Calculated properties

amorphous ZrO2, H on O's site
functional: HSE
remark: this method missed its lab check; a learned potential made the glass; only 2 of 6 sites gave a value
standard deviation over sites of the vertical charge transition level above the VBM, charge -1 to 0: 0.34 eV